When CuAu-ordered Ga$_{2}$AsP is calculated with WC, the formation energy referenced to the F$\bar{4}$3m phases of GaP and GaAs is 7.078 meV per atom.